Simulation summary

compound	space group	functional	remark	energy relative to the composition-weighted average of Cd4OS3 and Cd4OSe3 in their Pmn21 forms [meV per atom]
monoclinic Cd4OSe2S	No. 7	WC	doubtful: it includes the strain energy of another functional's geometry	-0.725